DFT results

With r2SCAN+U+rVV10, we obtain for Ag3CrCl7 (space group Cm) a site moments (Cr) of 2.72 μB. With DFT-r2SCAN, we obtain for Ti6MnP2 (space group P-62m) an absorption of a small sphere in water (400 to 700 nm) of 14 μm²/μm³ and an absorption of a small sphere in water (700 to 1350 nm) of 3.8 μm²/μm³. With r2SCAN+U, we obtain for CsTiVF6 (space group Imma) an other spins edge below the valence band top of 5.37 eV and an other spins edge above the conduction band bottom of 0.71 eV. With DFT-r2SCAN, we obtain for La6CoRh2Au (space group R3) a shear modulus of 11.0 GPa, a Young's modulus of 29.6 GPa, a Poisson ratio of 0.34, a density of 7.24 g/cm³, a hydrostatic bulk modulus of 31.3 GPa and a universal anisotropy index of 1.3. With r2SCAN+rVV10, we obtain for C8H5CuN2O2 (space group P21/c) a field gradient Vzz (Cu) of 10.9 ×10²¹ V/m², a field gradient's asymmetry (Cu) of 0.55, a quadrupole coupling size (Cu) of 58.2 MHz and a highest NQR line (Cu) of 30.5 MHz. Calculations on Mg2In2S5 (space group R3m) with r2SCAN+rVV10 yield an energy above hull of 117 meV/atom, a cohesive energy of 3.78 eV/atom and a density of 3.50 g/cm³. With DFT-r2SCAN, we obtain for Sr5(O2)(PO4)3 (space group P63/m) an electrons per atom (filled shells, P 3p) of 1.0, a band centre from the Fermi level (filled shells, P 3p) of -5.91 eV, an electrons per atom (filled shells, O 2p) of 5.0 and a band centre from the Fermi level (filled shells, O 2p) of -3.72 eV. Calculations on Sc6ZnAl3 (space group P21/m) with DFT-r2SCAN yield an elastic constant (C44) of 40.8 GPa, an elastic constant (C55) of 29.6 GPa, an elastic constant (C66) of 48.8 GPa, an elastic constant (C15) of -14.8 GPa, an elastic constant (C25) of 10.2 GPa and an elastic constant (C35) of 3.6 GPa. Calculations on Y3CoZn (space group C2/m) with DFT-r2SCAN yield a mean spins within spheres (Co) of 1.14 μB. Calculations on the 119Sn nuclear gamma resonance (NGR) spectrum of CsIn2Sn2Br7 (space group Imm2) with r2SCAN+rVV10 yield an isomer shift against CaSnO3 or SnO2 (Sn) of 3.76 mm/s, a quadrupole splitting (Sn) of 0.78 mm/s, a field gradient Vzz (Sn) of -9.23 ×10²¹ V/m² and a field gradient's asymmetry (Sn) of 0.30. With DFT-r2SCAN, we obtain for Sc4Ru2PdIn (space group R-3m) an electrons per atom (filled shells, Sc 3d) of 1.8, a band centre from the Fermi level (filled shells, Sc 3d) of -2.09 eV, an electrons per atom (filled shells, Ru 4d) of 7.5, a band centre from the Fermi level (filled shells, Ru 4d) of -1.98 eV, an electrons per atom (filled shells, Pd 4d) of 9.2 and a band centre from the Fermi level (filled shells, Pd 4d) of -3.90 eV. With r2SCAN+U, we obtain for ZnVP2O7 (space group P21/c) an energy above hull of 14 meV/atom and a density of 3.90 g/cm³. Calculations on Li2PuN2 (space group P-3m1) with DFT-r2SCAN yield an energy of formation of -1.06 eV/atom. Calculations on SrMnO2Cl (space group Cmcm) with r2SCAN+U yield a quadrupole coupling size (Mn) of 87.0 MHz, a highest NQR line (Mn) of 26.0 MHz, a field gradient Vzz (O) of -3.26 ×10²¹ V/m², a field gradient's asymmetry (O) of 0.36, a quadrupole coupling size (O) of 2.02 MHz and a highest NQR line (O) of 0.591 MHz. Calculations on SrAg3Au (space group Cmcm) with DFT-r2SCAN yield an interband ε2 (0.5 eV) of 81, an interband ε2 (0.75 eV) of 48, an interband ε2 (1 eV) of 23, an interband ε2 (1.25 eV) of 16, an interband ε2 (1.5 eV) of 12 and an interband ε2 (2 eV) of 12. With r2SCAN+U, we obtain for Na2TiVO5 (space group Cmc21) an energy of formation of -2.61 eV/atom.